First-principles data

freestanding (100)-oriented antipolar Pbca Hf0.5Zr0.5O2 thin film with a thickness of 7 cation layers, indexing cell: 10.0 × 5.2 × 5.1 Å, cation order: alternating Hf/Zr planes, adsorbates: none | r²SCAN+rVV10 (remark: not checked against measurements; the k-mesh can miss a band edge) | IP (surface with the higher vacuum level): 7.45 eV | ionisation potential referenced to the lower of the two faces' vacuum levels: 7.32 eV | electron affinity of the surface with the higher vacuum level: 3.51 eV | electron affinity (EA) on the lower-vacuum-level side: 3.37 eV | computed E_gap (counting any surface states): 3.95 eV